Simulation summary

| Formula | Space group | Functional | Electron-phonon coupling λ with 0.05 electrons per atom in r2SCAN | Logarithmic mean energy of the phonons that couple with 0.05 electrons per atom in r2SCAN [meV] | Superconducting temperature by anisotropic theory with 0.05 electrons per atom in r2SCAN [K] | Superconducting temperature with 0.05 electrons per atom in r2SCAN [K] |
|---|---|---|---|---|---|---|
| AgCoO2 | P6_3/mmc, #194 | r2SCAN meta-GGA | 0.115 | 34.8 | 0.0 | 0.0 |
| Al2GeS | I-42d, #122 | r2SCAN meta-GGA | 0.29 | 19.4 | 0.0 | 0.0 |